[HSE06] CsHF (C2/m): calculated energy gap = 7.2 eV
[r2SCAN] NiAs-type CuSn (P63/mmc, #194), +1.2% biaxial strain parallel to (10-10): calculated energy gap = 0.0 eV